First-principles data

Task: estimate the rev-vdW-DF2 result for I3ClF12 (Cm, monoclinic).
Answer: calculated density 3.993 g/cm3, mean nearest-neighbor separation 1.939 Å, unit-cell edge length a 15.13 Å, unit-cell edge length b 5.329 Å, c-axis lattice parameter 7.611 Å and β angle of the conventional unit cell 119.2 deg

Task: estimate the DFT-PBE result for In2K5Cs7As6 (Pm, monoclinic).
Answer: calculated density 3.547 g/cm3, mean nearest-neighbor separation 3.168 Å, unit-cell edge length a 10.35 Å, unit-cell edge length b 6.337 Å, c-axis lattice parameter 12.96 Å and β angle of the conventional unit cell 96.63 deg

Q: What does DFT-PBEsol give for GaScN2 (P2/m, monoclinic)?
A: The calculated density is 5.733 g/cm3, the mean nearest-neighbor separation is 2.138 Å, the unit-cell edge length a is 5.301 Å, the unit-cell edge length b is 3.090 Å, the c-axis lattice parameter is 7.570 Å and the β angle of the conventional unit cell is 91.19 deg.

Q: What does DFT-PBEsol give for ZnMg3Se2S2 (P4/mmm, tetragonal)?
A: The calculated density is 4.068 g/cm3, the mean nearest-neighbor separation is 2.633 Å, the unit-cell edge length a is 5.266 Å, the c-axis lattice parameter is 5.305 Å, the average nearest-neighbor distance around S (CN = 6) is 2.639 Å and the average nearest-neighbor distance around Se (CN = 6) is 2.639 Å.

Q: What does DFT-PBEsol give for Ga2AlIn3As3Sb3 (P31m, trigonal)?
A: The calculated density is 5.341 g/cm3, the mean nearest-neighbor separation is 2.609 Å, the unit-cell edge length a is 7.436 Å, the c-axis lattice parameter is 7.146 Å, the average nearest-neighbor distance around Ga (CN = 4) is 2.594 Å and the average nearest-neighbor distance around Al (CN = 4) is 2.595 Å.

Q: What does DFT-PBEsol give for ZrHf2CN2 (Pm, monoclinic)?
A: The calculated density is 11.46 g/cm3, the mean nearest-neighbor separation is 2.256 Å, the unit-cell edge length a is 5.578 Å, the unit-cell edge length b is 3.222 Å, the c-axis lattice parameter is 7.874 Å and the β angle of the conventional unit cell is 90.06 deg.

Task: estimate the DFT-PBEsol result for Ge2As2O (Cmc21, orthorhombic).
Answer: calculated density 4.931 g/cm3, mean nearest-neighbor separation 2.073 Å, unit-cell edge length a 10.64 Å, unit-cell edge length b 6.388 Å, c-axis lattice parameter 6.165 Å and average distance from Ge to the nearest atom 1.819 Å

Q: What does DFT-PBE give for In4CdZnO8 (F-43m, cubic)?
A: The calculated density is 6.584 g/cm3, the mean nearest-neighbor separation is 2.152 Å, the unit-cell edge length a is 9.173 Å, the average nearest-neighbor distance around Cd (CN = 4) is 2.189 Å and the average nearest-neighbor distance around Zn (CN = 4) is 2.093 Å.

Q: What does DFT-r2SCAN give for GaAlInSbAs2 (C2, monoclinic)?
A: The calculated density is 5.020 g/cm3, the mean nearest-neighbor separation is 2.541 Å, the unit-cell edge length a is 5.963 Å, the unit-cell edge length b is 17.97 Å, the c-axis lattice parameter is 5.965 Å and the β angle of the conventional unit cell is 90.34 deg.

Q: What does PBE+D3(BJ) give for PtTiSe4 (C2/m, monoclinic)?
A: The calculated density is 7.440 g/cm3, the mean nearest-neighbor separation is 2.543 Å, the unit-cell edge length a is 12.73 Å, the unit-cell edge length b is 3.618 Å, the c-axis lattice parameter is 6.076 Å and the β angle of the conventional unit cell is 117.0 deg.

Task: estimate the DFT-PBEsol result for NiPtMnCo2Fe5 (Pm, monoclinic).
Answer: calculated density 10.21 g/cm3, mean nearest-neighbor separation 2.426 Å, unit-cell edge length a 6.301 Å, unit-cell edge length b 2.767 Å, c-axis lattice parameter 6.597 Å and β angle of the conventional unit cell 93.85 deg

Q: What does rev-vdW-DF2 give for W3MoSe2Te6 (Pmm2, orthorhombic)?
A: The calculated density is 8.951 g/cm3, the mean nearest-neighbor separation is 2.670 Å, the unit-cell edge length a is 3.480 Å, the unit-cell edge length b is 13.91 Å, the c-axis lattice parameter is 6.020 Å and the average nearest-neighbor distance around Mo (CN = 6) is 2.630 Å.